Calculations on tetragonal intermetallic TaGa₃ in I4/mmm with r2SCAN yield a resistivity at 300 K of 28 μΩ cm.